DFT results

Formula  Space group  Method  Result
YIr3Al2  P6/mmm  r2SCAN  density of states at the Fermi level 0.51 per eV per atom
CsMgUBr6  P-31c  HSE06  max abs(m) in U atomic spheres 2.79 μ_B